DFT results

| formula | symmetry | case | theory | remark | interaction energy of the pair (negative for attraction) [eV] |
|---|---|---|---|---|---|
| Ge3Bi12Si2Te19 | P31m, #157 | middle pair | r2SCAN+rVV10 | doubtful: the cell, or its vacuum, may be too small for this result | -0.750 |
| Hf3Sr3HO8 | P1, #1 | close pair | HISS | doubtful: it includes the strain energy of another functional's geometry | -1.560 |
| MgLi6Na9 | R3m, #160 | close pair | LDA | doubtful: the cells may differ in a second way, such as a distortion that only some of them made, so their differences needn't come from the stated change | -0.345 |
| Sn5AlGe8Te14 | Cm, #8 | far pair | MACE-MPA-0 (machine-learned potential) | doubtful: the cells may differ in a second way, such as a distortion that only some of them made, so their differences needn't come from the stated change | 0.207 |
| Sc7Y7Te2Se12 | P1, #1 | close pair | HSE06 | doubtful: it includes the strain energy of another functional's geometry | -0.031 |
| Cu5FeAg10 | Cm, #8 | close pair | PBEsol | doubtful | -0.531 |
| CoCr7 | P4/mmm, #123 | middle pair | mBEEF | doubtful: it includes the strain energy of another functional's geometry | 4.593 |
| Ir8Nb2PbMg5 | Cmmm, #65 | middle pair | mBEEF | doubtful: it includes the strain energy of another functional's geometry | 0.626 |
| Ta5CdS12 | P3 | far pair | r2SCAN+D3(BJ) | doubtful: the cells may differ in a second way, such as a distortion that only some of them made, so their differences needn't come from the stated change | -1.129 |
| Ga6In2AsSe7 | P1, #1 | middle pair | PBEsol+D3(BJ) | doubtful: it includes the strain energy of another functional's geometry | 0.104 |
| Ag5CdY3Sr6 | Pmc2_1, #26 | middle pair | PBEsol | doubtful: the cell, or its vacuum, may be too small for this result | -0.055 |
| GaAl4B7P12 | P3m1, #156 | far pair | HSE06 | doubtful: the reference from which the result counts may be unsound | -0.671 |
| Sn2Mg25Te27 | R3m, #160 | far pair | MS0 | doubtful: it includes the strain energy of another functional's geometry | -0.050 |
| Pb5HfO8 | P-4b2, #117 | far pair | PET-OMat-S (machine-learned potential) | - | -0.030 |
| Nb2Ta4Si2C7P | Pm, #6 | close pair | HISS | doubtful: it includes the strain energy of another functional's geometry | -4.058 |
| Mo5CrTa4C4N6 | Cm, #8 | middle pair | HSE06 | doubtful: it includes the strain energy of another functional's geometry | -1.838 |
| Zn4Ge4SiAs7 | P1, #1 | middle pair | PET-MAD-S 1.6 (machine-learned potential) | - | 0.087 |
| Al5Ga2GeSb8 | P1, #1 | close pair | PET-OMAD-S+D3(BJ) (machine-learned potential) | - | 0.223 |
| Ga11GeSe6S6 | P31m | close pair | LDA | doubtful: it includes the strain energy of another functional's geometry | -0.844 |
| Cu4Mg2Si2S2SbTe5 | P1, #1 | middle pair | r2SCAN+D4+SOC | doubtful: it includes the strain energy of another functional's geometry | -0.022 |
| Pt6Te7I | R3m, #160 | far pair | r2SCAN | doubtful: the reference from which the result counts may be unsound | -0.130 |
| Cd12Be3As2Se13 | I-4, #82 | far pair | HSE12 | doubtful: it includes the strain energy of another functional's geometry | -0.097 |
| BiPt8PdSc2 | I4/mmm, #139 | far pair | BEEF-vdW | doubtful: it includes the strain energy of another functional's geometry | -0.022 |
| Al5B20C2N23 | P1, #1 | middle pair | B3PW91 | doubtful: it includes the strain energy of another functional's geometry | -0.575 |